{"formula": "Sr2B4SnPbS12", "sg": "P-1", "xc": "PBEsol", "energy of mixing from SrB2PbS6 and SrB2SnS6 in the R-3 structure [meV/atom]": -1.128}